Formula & Space group & Functional & Result \\
\hline
Cu$_2$PbZrSe$_4$ & Pm & GGA-PBEsol & density 6.975 g/cm³; mean distance to the nearest neighbour 2.485 Å; lattice constant a 6.259 Å; lattice constant b 3.942 Å; lattice constant c 7.158 Å; β of the conventional cell 91.97 ° \\
Hg$_2$TeS & P4/mmm & r²SCAN & density 9.326 g/cm³; mean distance to the nearest neighbour 2.915 Å; lattice constant a 4.123 Å; lattice constant c 5.874 Å; mean distance from the Hg site to its 6 nearest neighbours 2.923 Å \\
In$_2$B$_2$P$_3$As & Pm & GGA-PBEsol & density 4.760 g/cm³; mean distance to the nearest neighbour 2.144 Å; lattice constant a 6.373 Å; lattice constant b 3.579 Å; lattice constant c 6.742 Å; β of the conventional cell 108.1 ° \\
TiNbGe$_2$Si$_2$ & F222 & r²SCAN & density 6.258 g/cm³; mean distance to the nearest neighbour 2.579 Å; lattice constant a 4.907 Å; lattice constant b 8.507 Å; lattice constant c 8.701 Å; mean distance from the Nb site to its 10 nearest neighbours 2.752 Å \\